{"compound": "In₂MgO₄", "space_group": "I4/mmm", "method": "DFT-PBEsol", "E_form [eV atom⁻¹]": -1.56}
{"compound": "AlSc₂N₃", "space_group": "P-3m1", "system": "P3m1-ordered, unlike-pair fraction 17%", "method": "rev-vdW-DF2", "computed E_g [eV]": 0.17}